{"formula": "reaction MoCp(CO)2(NO)* → Mo(cyclo[CCHCHCHCH])(CO)2(NO)* + H* on Mo(110) precovered with 6.8 O per nm²", "case": "simulation cell of 1.75 nm² in the surface plane", "xc": "optB88-vdW//rev-vdW-DF2", "remark": "the same calculation in rev-vdW-DF2 missed its lab check on clean surfaces' barriers; an adsorbed state may be short-lived; the barrier may be too high, as the path starts above the reactants' lowest state", "activation barrier from the adsorbed reactant [eV]": 1.82}
{"formula": "ZnO (P63mc) at a doping level of 1.2×10²¹ cm⁻³ (2.78% substitution of Zn by V)", "case": "periodic neutral impurities, r2SCAN lattice of the undoped host", "xc": "r2SCAN", "remark": "not checked against measurements", "mean linear lattice strain if the cell were freed [%]": 0.172, "lattice strain along c if the cell were freed [%]": 0.166, "lattice strain perpendicular to c if the cell were freed [%]": 0.176, "linear lattice strain per dopant density [Å³]": 1.47, "computed change in the band gap from the dopants' lattice strain alone [eV]": -0.008}
{"formula": "alpha-aluminum oxide", "case": "C-on-Al substitution adjacent to an Al vacancy defect (CAl–VAl), charge +1, spin 3/2, about C1 symmetry, nucleus: O with 3 Al at 1.87 to 1.94 Å, 9.38 Å from the atom with the most spin, mean of 2 alike", "xc": "r2SCAN on HSE06 geometries", "remark": "a state with opposed spins is lower; the ground state is unsure; in a test radical the isotropic part was over 25% off the all-electron value", "isotropic ¹⁷O hyperfine coupling a [MHz]": -29.1, "axial ¹⁷O hyperfine coupling b (A∥ = a + 2b) [MHz]": -35.9}
{"formula": "amorphous In-Ga-O with In:Ga = 2:1", "case": "O atom (bonded to 3 In and 1 Ga; 3.20 Å from the defect) at interstitial H (charge +1; as a hydroxyl; nearest metals Ga at 2.4 Å, In at 2.6 Å, Ga at 2.8 Å, Ga at 2.9 Å and In at 3.0 Å)", "xc": "r2SCAN", "remark": "not checked against measurements; a learned potential made the glass; without the cell's charged background, about 0.2 eV higher per unit of positive charge; with the core hole its sign may differ", "initial-state O 1s binding-energy shift (relative to its element's mean in the defect-free film) [eV]": 0.49, "initial-state O 1s binding-energy shift (relative to the same atom without the defect) [eV]": -0.18}
{"formula": "amorphous Ga-Zn oxide (Ga:Zn = 1:1)", "case": "Ga atom (bonded to 5 O at 1.88 to 2.02 Å), defect-free, quenched sample 3", "xc": "LAK on r2SCAN geometries", "remark": "such values missed their lab check; a learned potential made the glass", "quadrupole coupling C_Q of ⁷¹Ga [MHz]": -23.8}
{"formula": "monoclinic zirconium dioxide", "sg": "#14", "case": "Si-on-Zr substitution adjacent to a Si-on-Zr substitution (SiZr–SiZr), lowest-energy structure taken separately for each charge", "xc": "HSE06", "remark": "the supercell may bias an open shell's anisotropy; not checked against measurements", "slope of the formation energy with tensile biaxial strain in the (001) plane (charge +1, Fermi level at the valence band top) [meV/%]": 323, "slope of the formation energy with tensile strain under uniaxial stress along [100] (charge +1, Fermi level at the valence band top) [meV/%]": 134}
{"formula": "bimolecular gas-phase exchange Sn(CH₃)₄ + Zn(C₂H₅)₂ → Sn(C₂H₅)(CH₃)₃ + Zn(C₂H₅)(CH₃)", "xc": "PW6B95-D3(BJ)//ωB97X-D3(BJ)", "remark": "not checked against measurements", "reaction enthalpy at 298 K [kJ/mol]": -7.8}
{"formula": "zinc-blende InP", "sg": "F-43m", "case": "vacancy of In next to interstitial H, charge -1, spin 1/2, about Cs symmetry, nucleus: H with 1 P at 1.42 Å, part of the defect, 3.41 Å from the atom with the most spin", "xc": "r2SCAN on HSE06 geometries", "isotropic ¹H hyperfine coupling a [MHz]": 0.99, "axial ¹H hyperfine coupling b (A∥ = a + 2b) [MHz]": 1.82, "net spin on the atom (in its Voronoi cell) [electrons]": 0.011}
{"formula": "I-adsorbed Ge(100) (θ = 3.1 I/nm², clean starting surface: p(2×2), buckled dimers)", "case": "removal of one surface atom as GeI2(g), lateral cell area of 1.28 nm²", "xc": "r2SCAN+rVV10", "remark": "not checked against measurements; an upper bound", "removal energy (at the easiest site found, with any ligands taken from the surface) [eV]": 3.92}
{"formula": "amorphous In-Ga-O with In:Ga = 1:1", "case": "O atom (bonded to 2 In and 1 Ga; 2.73 Å from the defect) at interstitial H (charge -1; as a hydroxyl; nearest metals Ga at 2.4 Å, In at 2.7 Å, In at 2.8 Å, Ga at 3.0 Å and Ga at 3.1 Å)", "xc": "r2SCAN", "remark": "not checked against measurements; a learned potential made the glass; it may ionize in a larger cell; metals trap two of the electrons, and in HSE06 such forms are almost never as stable as charge +1; without the cell's charged background, about 0.2 eV higher per unit of positive charge; with the core hole its sign may differ", "initial-state O 1s binding-energy shift (relative to its element's mean in the defect-free film) [eV]": -0.31, "initial-state O 1s binding-energy shift (relative to the same atom without the defect) [eV]": 0.16}
{"formula": "amorphous Ga-Zn-O with Ga:Zn = 5:1", "case": "Ga atom (bonded to 4 O; 3.77 Å from the defect) at interstitial H (charge +1; as a hydroxyl; nearest metals Ga at 2.4 Å, Ga at 2.5 Å, Ga at 2.7 Å, Ga at 3.1 Å and Ga at 3.4 Å)", "xc": "HSE06 on r2SCAN geometries", "remark": "such values missed their lab check; a learned potential made the glass; includes a lasting rearrangement of the glass", "quadrupole coupling C_Q of ⁷¹Ga [MHz]": 13.7}
{"formula": "TaC", "sg": "Fm-3m", "case": "in tension along [110], other stresses relaxed", "xc": "r2SCAN", "remark": "past the first instability in r2SCAN", "lowest phonon frequency (over a small supercell's wavevectors without the translations, negative if imaginary, at 10% tensile strain) [THz]": -1.57, "lowest phonon frequency (over a small supercell's wavevectors without the translations, negative if imaginary, at 12.5% tensile strain) [THz]": -2.28, "lowest phonon frequency (over a small supercell's wavevectors without the translations, negative if imaginary, at 20% tensile strain) [THz]": -3.06, "lowest phonon frequency (over a small supercell's wavevectors without the translations, negative if imaginary, at 30% tensile strain) [THz]": -7.54}
{"formula": "interstitial C in a heterostructure of monoclinic HfO₂(010) between TiN(001) electrodes carrying 3.7 extra O per square nanometre", "case": "at an areal concentration of 9.4 × 10¹³ cm⁻² in the electrode's outer atomic plane at interface 1", "xc": "r2SCAN", "remark": "one site in one model; not checked against measurements", "formation energy at the electrode's Fermi level (against graphite) [eV]": 1.99}
{"formula": "polar orthorhombic Hf₀.₅Zr₀.₅O₂(111) thin film (space group Pca2_1) with platinum (111) top and bottom electrodes shorted together", "case": "6 cation planes thick, ordered alloy, fcc Pt strained to fit the film, abrupt single-domain model, polarization counted from cubic fluorite, with Nb in place of all the outermost cations and 1/2 O added for each outermost cation at its top interface", "xc": "RPBE on r2SCAN+rVV10 geometries", "remark": "not checked against measurements; an electrode reconstructed; rough, as the potential in the film isn't linear; such voltages were far off in lab checks, mostly with the wrong sign", "built-in voltage (top electron barrier minus bottom, at zero displacement field) [V]": -0.44}
{"formula": "polar orthorhombic hafnia", "sg": "#29", "case": "Ta-on-Hf substitution adjacent to an Y-on-Hf substitution (TaHf–YHf), charge -1, spin 1/2, about C1 symmetry, nucleus: Hf with 7 O at 2.03 to 2.24 Å, 3.39 Å from the atom with the most spin", "xc": "DD-PBE0 on HSE06 geometries", "remark": "hardly checked against measurements for such a metal; the electron may be partly the host's own; the isotropic part lacks core polarization", "isotropic ¹⁷⁷Hf hyperfine coupling a [MHz]": 8.21, "axial ¹⁷⁷Hf hyperfine coupling b (A∥ = a + 2b) [MHz]": -0.30}
{"formula": "amorphous Ga-Zn-O with Ga:Zn = 1:2", "case": "O atom (bonded to 1 Ga and 3 Zn; to 1 Ga and 2 Zn without the defect; 3.78 Å from the defect) at an O vacancy (charge 0; the missing O was bonded to 4 Zn; nearest metals Zn at 1.7 Å, Zn at 1.8 Å, Zn at 2.0 Å, Zn at 3.1 Å and Zn at 3.3 Å)", "xc": "HSE06 on r2SCAN geometries", "remark": "such values missed their lab check; a learned potential made the glass", "quadrupole coupling C_Q of ¹⁷O [MHz]": 3.52}
{"formula": "heavily N-doped γ-InSe (R3m), [N] = 5.3×10²⁰ cm⁻³ (3.12% of Se sites)", "case": "bulk layered crystal, periodic array of neutral dopants, site beside 3 In (in its layer's upper half, along z), at the undoped r2SCAN+rVV10 lattice, a competing form, moved to the site beside 3 In (in its layer's lower half, along z), site symmetry 3m", "xc": "r2SCAN+rVV10", "remark": "not checked against measurements", "energy relative to the preferred form with site symmetry 3m [eV]": 0.01, "mean nearest-neighbor distance of N [Å]": 2.139, "displacement of N from the lattice site [Å]": 0.68, "magnetic moment per dopant [μB]": 0.94}
{"formula": "amorphous In-Ga-Zn oxide (In:Ga:Zn = 1:3:2)", "case": "H atom (neighbours In at 1.79 Å (which has 4 O), Zn at 2.11 Å (4 O); nearest O at 2.52 and 2.66 Å) at an O vacancy with one H 2.5 Å away (charge -1; as H on metal; the missing O was bonded to 2 In, 1 Ga and 1 Zn; the metals nearest to the vacant site are In at 1.8 Å, In at 1.9 Å, Ga at 2.3 Å, Zn at 2.5 Å and Zn at 3.7 Å)", "xc": "r2SCAN", "remark": "such values missed their lab check, which had only other elements; a learned potential made the glass; metals trap two of the electrons, and in HSE06 such forms are almost never as stable as charge +1", "quadrupole coupling C_Q of ²H [MHz]": 0.047, "field-gradient asymmetry η": 0.27}
{"formula": "amorphous InGaZnO_x (In/Ga/Zn molar ratio 2/1/3)", "case": "O atom (bonded to 1 In, 1 Ga and 1 Zn; 2.87 Å from the defect) at an O vacancy (charge 0; the missing O was bonded to 2 In, 1 Ga and 1 Zn; nearest metals In at 2.3 Å, In at 2.4 Å, Zn at 2.5 Å, Ga at 3.0 Å and Zn at 3.2 Å)", "xc": "r2SCAN", "remark": "such values missed their lab check; a learned potential made the glass", "quadrupole coupling C_Q of ¹⁷O [MHz]": 5.08, "field-gradient asymmetry η": 0.57}
{"formula": "intact Si–O bond close to the SiO₂/polar-face 4H-SiC interface", "case": "1.7 Å into the amorphous SiO2 from interface 1, the Si face, (0001), of 4H-SiC against SiO2, total charge 0, reaction: among the atoms of Si-O + HF, a step that breaks F-H and forms Si-F and O-H", "xc": "RPBE", "remark": "one path at one site in one model; not checked against measurements", "reaction energy (final less initial state) [eV]": 0.73}
{"formula": "Si diffusion along the coincidence interface of Ru(0001) with N-terminated TiN(111)", "case": "matched at 16:13 surface cells, rotated by 13.9°, TiN strained by 0.3% and 0.3%", "xc": "RPBE", "remark": "the same calculation in r2SCAN missed its lab check; an idealized interface", "migration barrier of the pair of substitutional Si and a vacancy on Ru sites (along [2-1-10]) [eV]": 2.01, "migration barrier of the pair of substitutional Si and a vacancy on Ru sites (along [01-10]) [eV]": 2.01}
{"formula": "HCO_ad on the iridium (211) facet already bearing Cp ligands at a surface density of 1.6 nm⁻²", "case": "simulation cell of 1.82 nm² in the surface plane", "xc": "RPBE//rev-vdW-DF2", "remark": "the same calculation in rev-vdW-DF2 missed its lab check on clean surfaces; the clean surface's cell may differ in width", "change in adsorption energy from the clean surface (positive if weaker) [eV]": 0.05}
{"formula": "zinc-blende ZnSe", "sg": "#216", "case": "As-on-Se substitution (AsSe), total magnetic moment 0 μB for q = +1 and 1 μB for q = 0", "xc": "r2SCAN", "remark": "one vibration describes it poorly; one charge would lose its carrier to a band; such values missed their lab check", "effective phonon energy (charge +1, along the +1/0 configuration coordinate) [meV]": 17, "Huang Rhys factor (charge 0, from the geometry of charge +1)": 120, "effective phonon energy (charge 0, along the +1/0 configuration coordinate) [meV]": 19}
{"formula": "the transition state of the gas-phase protolysis Cu(dmap)2 + (CH3)2NNH2 → Cu(CH3N(CH3)NH)(dmap) + Hdmap", "case": "doublet path; Hdmap: 1-dimethylamino-2-propanol, dmap: 1-dimethylamino-2-propoxide", "xc": "ωB97X-D3(BJ)", "magnitude of the imaginary frequency [cm-1]": 862, "total Hirshfeld charge on the first reactant's atoms [e]": 0.05, "net spin population on the first reactant's atoms": 0.95}
{"formula": "bare Ta(110) surface", "case": "F atom (in F4W; bonded to W) of reacted WF6 (split into F4W (on Ta) and 2 × F (on Ta)), adsorbed at a surface density of 0.81 × 10¹⁴ per cm²", "xc": "RPBE ΔSCF on r2SCAN+rVV10 geometries", "remark": "its lab check passed, but had no case like this; other products may be lower", "core-level F 1s binding energy (from the Fermi level, calibrated to one measured line) [eV]": 684.41}
{"formula": "monoclinic (P21/c) ZrO2 with Sc on 12.5% of the cation sites and W on 6.25% of the cation sites", "case": "stress-free, one quasi-random Zr26Sc4W2O64 cell", "xc": "PBEsol", "mean static permittivity (at fixed strain)": 21.6, "lowest principal static permittivity (at fixed strain)": 17.4, "middle principal static permittivity (at fixed strain)": 22.5, "highest principal static permittivity (at fixed strain)": 24.9}
{"formula": "cubic yttria", "sg": "#206", "case": "native O interstitial (Oᵢ), charge +2, C1 symmetry, local vibrational mode: the 2nd highest of 2, an asymmetric O-O-O stretch", "xc": "r2SCAN", "remark": "its lab check passed, but had no case like this", "harmonic wavenumber [cm-1]": 665, "harmonic wavenumber (¹⁸O in place of ¹⁶O at the defect's O) [cm-1]": 650}
{"formula": "amorphous In-Ga-Zn oxide (In:Ga:Zn = 3:1:1)", "case": "In atom (bonded to 6 O at 2.05 to 2.36 Å), defect-free, quenched sample 7", "xc": "LAK on r2SCAN geometries", "remark": "such values missed their lab check, which had only other elements; a learned potential made the glass", "quadrupole coupling C_Q of ¹¹⁵In [MHz]": 283}
{"formula": "elementary step SiH₃Cl* → SiH₂Cl* + H* on the F-precovered (5.1 per nm²) Si-terminated IrSi(011) surface, axes b < a < c", "case": "simulation cell of 1.57 nm² in the surface plane", "xc": "rev-vdW-DF2", "remark": "this method missed its lab check on clean surfaces' barriers; it may split as it lands", "activation barrier from the adsorbed reactant [eV]": 0.08}
{"formula": "amorphous InGaZnO_x (In/Ga/Zn molar ratio 3/2/1)", "case": "In atom (bonded to 6 O; 2.56 Å from the defect) at interstitial H (charge +1; as a hydroxyl; nearest metals Ga at 2.5 Å, In at 2.6 Å, Ga at 2.6 Å, In at 2.7 Å and In at 2.8 Å)", "xc": "r2SCAN", "remark": "such values missed their lab check, which had only other elements; a learned potential made the glass", "quadrupole coupling C_Q of ¹¹⁵In [MHz]": -108, "field-gradient asymmetry η": 0.78}
{"formula": "Si–Si bond rupture by HF in an aqueous medium for silicon modeled as SiH₃-SiH₃", "case": "4 added explicit waters, c(etchant) = 1 mol/L, along the associative path", "xc": "DLPNO-CCSD(T)/CBS//B3LYP-D4 plus ωB97M-V/SMD solvation", "remark": "this method missed its lab check", "Gibbs energy of the reactant complex relative to the separated reactants (25 °C) [kJ/mol]": 31.3, "Gibbs energy of the first transition state relative to the separated reactants (Si-F forms and 2 H transfers, 25 °C) [kJ/mol]": 98.6, "Gibbs energy of the intermediate relative to the separated reactants (adduct, 25 °C) [kJ/mol]": 91.9, "Gibbs energy of the product complex relative to the separated reactants (25 °C) [kJ/mol]": -54.8}
{"formula": "cubic gallium phosphide", "case": "Au-on-Ga substitution (AuGa), charge -1, spin 1/2, about Cs symmetry, nucleus: P with 3 Ga at 2.31 to 2.35 Å and 1 Au at 2.40 Å, 3.85 Å from the atom with the most spin, mean of 2 alike", "xc": "HSE06", "remark": "the isotropic part lacks core polarization", "isotropic ³¹P hyperfine coupling a [MHz]": 55.6, "axial ³¹P hyperfine coupling b (A∥ = a + 2b) [MHz]": 30.0}